According to r²SCAN + SOC, holes in Al1 O6 Te1 Y1 (P-31c) has a Seebeck coefficient at 900 K and a carrier concentration of 1e+18 cm⁻³ of 896 μV/K, a Seebeck coefficient at 900 K and a carrier concentration of 1e+19 cm⁻³ of 698 μV/K, a Seebeck coefficient at 900 K and a carrier concentration of 1e+20 cm⁻³ of 500 μV/K and a Seebeck coefficient at 900 K and a carrier concentration of 1e+21 cm⁻³ of 303 μV/K.
According to r²SCAN+U+rVV10, Al2 Br8 Ti1 (Pnnm) has a magnetic moment of 0.00 Bohr magnetons per atom.
According to r²SCAN+rVV10, ordered Sr<sub>0.5</sub>Ca<sub>0.5</sub>Se (R-3m) has a gravimetric heat capacity at constant volume (298 K) of 0.336 J/(g K).
At the r²SCAN+rVV10 and r²SCAN level, Ba1 Se4 Y2 (Cmcm) shows an average longitudinal optical (LO) phonon energy of 24 meV.
According to r²SCAN + SOC, electrons in Y4Te2SeS4 (C2/m) has a Seebeck coefficient at 600 K and a carrier concentration of 1e+18 cm⁻³ of -699 μV/K, a Seebeck coefficient at 600 K and a carrier concentration of 1e+19 cm⁻³ of -501 μV/K, a Seebeck coefficient at 600 K and a carrier concentration of 1e+20 cm⁻³ of -305 μV/K and a Seebeck coefficient at 600 K and a carrier concentration of 1e+21 cm⁻³ of -111 μV/K.
At the HSE06 + SOC level, BaCu2GeSeS3 (P1) shows a σ/τ (undoped, 900 K) of 0.00018 ×10¹⁸ per Ω m s.
At the HSE06 + SOC level, holes in Zr(PO4)F (C2/c) (remark: The holes are so heavy that they may hop rather than move in bands, which the calculation assumes) shows a Seebeck coefficient at 900 K and a carrier concentration of 1e+18 cm⁻³ of 873 μV/K, a Seebeck coefficient at 900 K and a carrier concentration of 1e+19 cm⁻³ of 674 μV/K, a Seebeck coefficient at 900 K and a carrier concentration of 1e+20 cm⁻³ of 476 μV/K and a Seebeck coefficient at 900 K and a carrier concentration of 1e+21 cm⁻³ of 278 μV/K.
According to PBEsol + SOC, Ga1 Hf2 N1 (P6<sub>3</sub>/mmc) has a root-mean-square Fermi velocity of 0.54 ×10⁶ m/s, an electron–phonon coupling-weighted log-average phonon energy ħω_log of 18 meV, an Allen–Dynes root-mean-square phonon frequency ω<sub>2</sub> of 28 meV, a λ⟨ω²⟩ of 270 meV², an energy below which phonons contribute 50% of the EPC constant λ of 16 meV and a ħω_max of 70 meV.